Q: What does r2SCAN molecular dynamics give for one impact of a neutral 8 eV He atom on clean W(100) surface (normal incidence, impact parameters 1.41 and 1.74 Å to two top-layer W atoms, slab at 0 K, depth measured from the topmost host atom, positive inward) (remark: the total energy wasn't well conserved; one trajectory, not a mean)?
A: The potential energy gained by the system at time 90.6 fs is 0.44 eV.

Task: estimate the PBEsol ΔSCF on r2SCAN+rVV10 geometries result for an Al atom (in CH4Al; bonded to H and C, and to 2 O of the surface) of reacted AlMe (turned into CH4Al (with H from the slab, on O)) on hydroxylated α-Al2O3(0001), with 15.3 bridging OH per nm² (coverage 0.73 per nm²) (remark: not checked against measurements; other products may be lower).
Answer: core-level Al 2p3/2 binding-energy shift (relative to Al bonded to C in gaseous AlMe) -3.56 eV

Task: estimate the DFT (r2SCAN) result for an O atom (bonded to 1 Ga and 2 Zn; 3.14 Å from the defect) at an O vacancy holding two H (charge 0; as two H on metals; the missing O was bonded to 2 Ga and 2 Zn; nearest metals Ga at 1.9 Å, Zn at 2.3 Å, Zn at 2.7 Å, Zn at 3.0 Å and Ga at 3.0 Å) in amorphous Ga-Zn oxide (Ga:Zn = 1:1) (remark: such values missed their lab check; a learned potential made the glass).
Answer: C_Q(¹⁷O) 4.03 MHz and asymmetry parameter η of the electric field gradient tensor 0.39

Task: estimate the r2SCAN+rVV10 result for RuO4 adsorbed on a full inhibitor layer of N,N-dimethylaniline (bound by PhNMe2 → C8H10N* + ½ H2; 1.9 per nm²), less one molecule per cell, on clean Ru(0001) surface (1.57 nm² periodic slab model) (remark: not checked against measurements).
Answer: E_ads of the molecule (negative = bound) -4.78 eV

Task: estimate the r2SCAN+rVV10 result for an unsupported w-ZnO(10-10) film (P6_3mc, 6 cation layers) (2×1 lateral supercell (A = 34 Å²), top and bottom surfaces each carrying 3 H2O) (remark: not checked against measurements; some molecules are loosely bound and turn easily; sensitive to the arrangement of H).
Answer: unsigned vacuum potential jump ΔV_vac between opposite faces 0.01 eV and ΔIP vs. bare film (bulk VBM reference, mean of both surfaces) -0.13 eV

Q: What does DFT (r2SCAN) give for an interstitial H atom (H_{i}) in AlSc (Pm-3m, cubic) (lowest-energy site, H coordinated by 2 Al and 4 Sc)?
A: The H Bader charge is -1.00 e and the V_Bader(H) is 8.3 Å^3.

Task: estimate the PBE0-D3(BJ)//ωB97X-D3(BJ) result for the gas-phase dissociative ionization e⁻ + BCl2(OiPr) → BCl(OiPr) + Cl⁺ + 2 e⁻ (remark: not checked against measurements).
Answer: thermodynamic energy threshold E_thr at 0 K 18.04 eV

Q: What does HSE06 ΔSCF on r2SCAN+rVV10 geometries give for a B atom (in BCl2; bonded to 2 Cl, and to 2 O of the surface) of reacted BCl3 (split into BCl2 (on Hf and O) and Cl (on Hf)) on clean monoclinic HfO2(001) surface (coverage = 0.95/nm2) (remark: not checked against measurements; the surface is metastable, as it has a lower form; other products may be lower)?
A: The shift in B 1s core ionisation energy relative to boron attached to 3 Cl in BCl3 gas is -1.58 eV.